First-principles data

gas-phase dissociative electron attachment e⁻ + In(O)Me → InO + CH3⁻ by CCSD(T)//ωB97X-D3(BJ) (remark: not checked against measurements) -> thermodynamic threshold energy at 0 K 2.31 eV
the gas-phase dissociative ionization e⁻ + WCl3Br → WCl2Br + Cl⁺ + 2 e⁻ by ωB97M-V//ωB97X-D3(BJ) (remark: not checked against measurements) -> thermodynamic threshold energy at 0 K 16.80 eV
gas-phase dissociative ionization e⁻ + Ru(CO)4(PMe3) → Ru(CO)4⁺ + PMe3 + 2 e⁻ by r2SCAN-D4//ωB97X-D3(BJ) (remark: not checked against measurements) -> thermodynamic threshold energy at 0 K 9.73 eV
gas-phase dissociative electron attachment e⁻ + triaz → (CH3)2CHNNN + iPr⁻, parent molecule: the neutral radical of the 1,3-diisopropyltriazenido ligand by B2GP-PLYP-D3(BJ)//ωB97X-D3(BJ) (remark: not checked against measurements) -> thermodynamic threshold energy at 0 K 0.63 eV
gas-phase dissociative electron attachment e⁻ + ZrMeF3 → ZrF3⁻ + CH3 by r2SCAN-D4//ωB97X-D3(BJ) (remark: not checked against measurements) -> thermodynamic threshold energy at 0 K 2.14 eV
the gas-phase dissociative electron attachment e⁻ + PH2(NCO) → PH2 + NCO⁻ by B2GP-PLYP-D3(BJ)//ωB97X-D3(BJ) (remark: not checked against measurements) -> thermodynamic threshold energy at 0 K 0.03 eV
gas-phase dissociative electron attachment e⁻ + Ru(Me-amd)2(CO)2 → Ru(Me-amd)(CO)2 + Me-amd⁻, Me-amd: N,N'-dimethylacetamidinato by r2SCAN-D4//ωB97X-D3(BJ) (remark: not checked against measurements) -> thermodynamic threshold energy at 0 K 1.44 eV
gas-phase reaction e + Si(SiH$_3$) → Si⁺ + SiH$_3$ + 2e by B2GP-PLYP-D3(BJ)//ωB97X-D3(BJ) (remark: not checked against measurements) -> thermodynamic threshold energy at 0 K 10.46 eV